α-quartz SiO2(0001) with 9.7 geminal silanols per nm², etch step (*O)2SiF(OH) + HCl(g) → (*O)2SiClF + H2O(g) (HCl replacing OH), 1.44 nm² cell
functional: r²SCAN+rVV10
computed energy gap Eg of the thin slab with its surface states prior to the reaction: 6.26 eV
computed HOMO–LUMO gap of the thin slab after the step (including surface states, any gaseous product removed): 6.24 eV

AlN [P63mc], ordered alloy with Mn on 1 of 8 Al sites, wurtzite structure, neutral Al7MnN8 cell of symmetry P3m1, in shear on (10-10) along [-12-10], other stresses relaxed
functional: RPBE
true stress in shear at 1.4% strain: 1.19 GPa
true stress in shear at 3.5% strain: 2.95 GPa
true stress in shear at 7% strain: 5.94 GPa
true stress in shear at 10.5% strain: 8.83 GPa
true stress in shear at 14% strain: 11.2 GPa
true stress in shear at 17.5% strain: 13.0 GPa

gaseous ScCp3, name: tris(cyclopentadienyl)scandium
functional: binary-encounter-Bethe (BEB) theory on Hartree-Fock orbitals with an ωB97M-V threshold
remark: not checked against measurements; Hartree-Fock's electronic state may differ from DFT's
total electron ionization cross section at 8 eV: 0.318 Å²
total electron ionization cross section at 10 eV: 1.79 Å²
total electron ionization cross section at 12 eV: 4.09 Å²
total electron ionization cross section at 15 eV: 7.40 Å²
total electron ionization cross section at 20 eV: 14.6 Å²
total electron ionization cross section at 30 eV: 25.5 Å²

CH3CH(CH3)OH* on Cu(111)
functional: detailed balance with unit sticking on r²SCAN+rVV10//rev-vdW-DF2
remark: the same calculation in rev-vdW-DF2 missed its lab check on binding energies
log10(k_des/s⁻¹) at 200 °C: 9.0
log10(k_des/s⁻¹) at 300 °C: 10.2
log10(k_des/s⁻¹) at 400 °C: 11.0